When Sr2InVO6 (space group Fm-3m) is calculated with PBEsol (remark: doubtful), the hole conductivity effective mass (directional harmonic mean) is 1.169 m_e.
When ScIn$_2$AlO$_6$ (space group #146) is calculated with vdW-DF2 (remark: doubtful), the hole conductivity effective mass (directional harmonic mean) is 2.207 m_e.
We ran rev-vdW-DF2 on W2SeTe3 (space group C2/m) (remark: doubtful) and found that its hole conductivity effective mass (directional harmonic mean) is 1.634 m_e.
We ran mBJ on LiBS$_2$ (lithium metathioborate) (space group #160) (at 2 GPa) and found that its hole conductivity effective mass (directional harmonic mean) is 0.939 m_e.
We ran revPBE on InYAl$_2$N$_4$ (space group #156) and found that its hole conductivity effective mass (directional harmonic mean) is 0.678 m_e.
When Na$_4$FeO$_3$ (space group #9) (+2% uniaxial strain along [001]) is calculated with PBEsol (remark: doubtful), the hole conductivity effective mass (directional harmonic mean) is 2.487 m_e.
We ran PBE on AlGaAs$_2$ (space group #115) (on the lattice of AlGaP2) and found that its hole conductivity effective mass (directional harmonic mean) is 0.198 m_e.
When Ruddlesden–Popper Na$_2$La$_2$Ti$_3$O$_{10}$ is calculated with r2SCAN (remark: doubtful), the hole conductivity effective mass (directional harmonic mean) is 1.631 m_e.
We ran LDA on Mo2TeS3 (space group Cm) and found that its hole conductivity effective mass (directional harmonic mean) is 0.884 m_e.
When LaYSc$_2$O$_6$ (space group #164) is calculated with r2SCAN (remark: doubtful), the hole conductivity effective mass (directional harmonic mean) is 1.643 m_e.
We ran PBEsol on WMoO$_6$ (space group #103) (-1.5% uniaxial strain along [001]) (remark: doubtful) and found that its hole conductivity effective mass (directional harmonic mean) is 1.779 m_e.
When argutite (germanium oxide) (-3% biaxial strain in the (001) plane) is calculated with PBE, the hole conductivity effective mass (directional harmonic mean) is 1.242 m_e, the total energy per atom referenced to zero strain is 19.68 meV/atom and the mean biaxial stress (tension positive) is -11.11 GPa.
When Cd$_3$SeTe$_2$ (space group #44) (-1.5% biaxial strain in the (010) plane) is calculated with r²SCAN+rVV10, the hole conductivity effective mass (directional harmonic mean) is 0.212 m_e, the total energy per atom referenced to zero strain is 3.441 meV/atom and the mean biaxial stress (tension positive) is -1.019 GPa.
We ran LDA on a two-dimensional structure of SnS$_2$ (tin(IV) sulfide) and found that its hole conductivity effective mass (directional harmonic mean) is 0.441 m_e.
When Be3HgS2Te2 (space group R3m) is calculated with PBEsol+D3(BJ), the hole conductivity effective mass (directional harmonic mean) is 0.318 m_e.
We ran PBEsol on orthorhombic tritantalum pentanitride and found that its hole conductivity effective mass (directional harmonic mean) is 0.525 m_e.